Calculated properties

At the r2SCAN on HSE06 geometries level, Zn on Si's site next to interstitial F in diamond cubic Si (Fd-3m) (charge 0, spin 1/2, about Cs symmetry, nucleus: F with 1 Si at 1.65 Å and 1 Zn at 2.07 Å, part of the defect, 2.89 Å from the atom with the most spin) shows a N↑ − N↓ in the atom's Voronoi cell of 0.017 electrons.